DFT results

At the r²SCAN level, the point defect V_Th[0] in K2ThSnSe4 [P2/m, no. 10] (32-atom supercell, elemental reference states) shows a ΔE_f of 7.0 eV. At the HSE level, ordered CdS0.5Se0.5 (100) [Pmmn, no. 59] (7.8 Å thin film) (remark: doubtful: it includes the strain energy of another functional's geometry) shows a surface energy σ of 0.5 J/m². According to HSE, K3Ag3Sb2 [R-3m, no. 166] has a volume of 32 A^3/atom. According to HSE, a neutral Mo-on-Te antisite (site 4 of 7) in TiMo3STe7 [Pm] (24-atom cell, from the pure elements) (remark: doubtful: it includes the strain energy of another functional's geometry) has a ΔE_f of 4.4 eV. At the r2SCAN+SOC level, Ti2TaNbC3 (11-20) [R3m, no. 160] (7.7 Å thin film) shows a vacuum work function of 3.4 eV. According to PET-OMAD-S (machine-learned potential), the (100) surface of BaPtZn3 [I4mm] (6.6 Å film) has a surface energy σ of 0.8 J/m². At the GGA-PBEsol level, the point defect Fe_Ni (next to 11 Ni and 1 Si) in Ni8Si [I4/mmm, no. 139] (1 out of 24) shows a lattice constant a of 7.338 Å, a c lattice constant of 3.471 Å, a mean dopant–neighbour distance over the 12 closest atoms of 2.450 Å and a change in average atomic volume of 0.393 %. At the GGA-PBEsol level, Ni4TiSi3 [Cmm2, no. 35] shows a formation energy per atom of -0.5 eV atom⁻¹. According to GGA-PBEsol, the point defect Cu_Co in Ta4RhCo [P4/mcc, no. 124] (1 out of 4) has a substitution energy E_sub of 1.2 eV. At the TASK level, Sc5Sb4Te [I4/m, no. 87] shows a density of states N(E) averaged over approximately E_F ± 0.2 eV of 0.244 states/eV per atom. At the HSE06+D3(BJ) level, silicon monotelluride [Cmc21, no. 36] shows a theoretical width of the largest electronic gap close to E_F of 1.325 eV and a theoretical energy gap between occupied and unoccupied states of 1.325 eV. Experimentally, SiTe (amorphous) has an optical gap of 1.24 eV (mobility edge to mobility edge transition, pump-probe reflectivity). At the r²SCAN level, FeCoPt5Ni3 [Cm, no. 8] shows a magnetic moment of 1.0 μ_B/atom. According to r2SCAN+D3(BJ)-ATM, the point defect Hf_Zr[0] (site 2 of 2) in ordered Hf0.25Zr0.75N [P-6m2, no. 187] (periodic cell with 32 atoms) has a density of states N(E) averaged over approximately E_F ± 0.4 eV of 0.249 states/eV per atom. At the HSE level, BaCuBSe3 (100) [C2/m, no. 12] (10.3 Å thin film) (remark: doubtful: the cells may differ in a second way, such as a distortion that only some of them made, so their differences needn't come from the stated change) shows a theoretical E_g (direct) of 1.760 eV. According to HSE, the point defect I_Te (site 1 of 3) in Mg2CdTe3 [Cc, no. 9] (1 out of 18) (remark: doubtful: it includes the strain energy of another functional's geometry) has a substitution energy E_sub of 1.6 eV. According to PBEsol+D3(BJ), CsAuSe3 (001) [C2/c, no. 15] (14.1 Å thin film) has an electron affinity (EA) of 3.4 eV.